* pristine Mo(110) slab, gain peak (mostly the antisymmetric deformation of CH3 bonded to C) in the infrared difference spectrum (after less before, reacting groups only, field normal to the surface, 20 cm-1 line width) of the step EtSH → SEt* + H* (EtSH dissociates at a bond to H), supercell cross-section 1.1 nm²: r2SCAN+rVV10 (remark: such values missed their lab check in r2SCAN+rVV10; the product may have lower forms) harmonic wavenumber 1478 cm-1